First-principles data

CoNiCu in P3m1, -1.5% biaxial strain in the (10-10) plane by EAM (force field) -> volume 11.1 Å³/atom
MoSTe in R3m, at a pressure of 2 GPa by PBE+D3(BJ) -> volume 19.5 Å³/atom
GaAlPBi in Pmm2 by LDA -> volume 25.2 Å³/atom
GaAlAs<sub>2</sub> in P3m1, at a pressure of 0.5 GPa by GGA-PBE -> volume 23.5 Å³/atom